compound  system  method  remark  result
zinc-blende-type AlN alloyed with Ca and Zr at cation fractions of 25% and 25%, respectively  stress-free, one quasi-random Al24Ca12Zr12N48 cell  HSE06 on r2SCAN+rVV10 geometries  this method missed its lab check  calculated band gap (counting any defect levels) 2.4 eV
TiO₂ (α-PbO₂ prototype, 8 f.u.) with 1 Zn-for-Ti and 2 Ta-for-Ti substitutions  lowest arrangement found, stress-free, space group C2  HSE06 on r2SCAN+rVV10 geometries  not checked against measurements; the α-PbO2-type cell's phonons weren't tested  calculated band gap 4.3 eV
polar orthorhombic (Pca21) HfO₂ with Lu on 6.25% of the cation sites and compensating vacancies on 1.56% of the O sites  stress-free, one quasi-random Hf30Lu2O63 cell, uniform polarization reversal with oxygen crossing the cation planes, through Pbcm  HSE06 on r2SCAN+rVV10 geometries  -  calculated band gap (at the transition state) 4.7 eV
Ca,Mo-codoped polar orthorhombic HfO₂ (Pca2₁) with 6.25% Ca and 6.25% Mo on the cation sites  stress-free, one quasi-random Hf28Ca2Mo2O64 cell  HSE06 hybrid DFT  not checked against measurements  calculated band gap (counting any defect levels) 3.4 eV
wurtzite GaN with 25% Ca and 25% Hf on the cation sublattice  stress-free, one quasi-random Ga24Ca12Hf12N48 cell  GGA-PBEsol  the same calculation in HSE06 missed its lab check  calculated band gap (counting any defect levels) 1.3 eV
tetragonal (P42/nmc) phase of HfO₂ doped with Mg on 3.12% of cation sites, with 1.56% of the O sites vacant for charge compensation  clamped to the polar phase's (111) plane at -1% biaxial strain, in its own lowest orientation, one quasi-random Hf31MgO63 cell  HSE06 on r2SCAN+rVV10 geometries  not checked against measurements; the tetragonal cell is distorted, and is tetragonal only on average  calculated band gap (counting any defect levels) 6.0 eV
w-GaN:Gd with Gd at 16.7% of cation sites  (0001) film at -2% biaxial strain, one quasi-random Ga40Gd8N48 cell, lowest unconstrained path found for polarization reversal in 48 formula units  HSE06 on r2SCAN+rVV10 geometries  4f levels left out  calculated band gap (at the transition state) 2.9 eV
layered hexagonal (held flat) AlN with Zn on 25% of the cation sites and Si on 25% of the cation sites  stress-free, one quasi-random Al24Zn12Si12N48 cell  HSE06 on r2SCAN+rVV10 geometries  this method missed its lab check  calculated band gap (counting any defect levels) 2.9 eV